Computed values

Calculations on the SrCu2Sn2 (4 0 -1) surface in C2/m, monoclinic with r2SCAN+rVV10 yield a surface energy of 0.8 J/m².

With DFT (r2SCAN), we obtain for the AgCuZnSnTe4 (1 2 1) surface in I-4, tetragonal a surface energy of 0.3 J/m².

Calculations on the LiRh2As (1 1 1) surface in Fm-3m, cubic with DFT (r2SCAN) yield a surface energy of 1.1 J/m².

With r2SCAN+rVV10, we obtain for the wurtzite AlAs (10-13) surface in P63mc, hexagonal a surface energy of 1.1 J/m².

With DFT (r2SCAN), we obtain for the Hf3SiC2 (10-11) surface in P63/mmc, hexagonal a surface energy of 2.3 J/m².

Calculations on the TiMnBe4 (1 1 1) surface in F-43m, cubic with DFT (r2SCAN) yield a surface energy of 2.7 J/m².

With DFT (r2SCAN), we obtain for the MnBe2 (11-20) surface in P63/mmc, hexagonal a surface energy of 2.8 J/m².

Calculations on the (210) surface of CdSiN2 in Pna21 with r2SCAN+rVV10 (remark: may be polar) yield a surface energy of 2.1 J/m².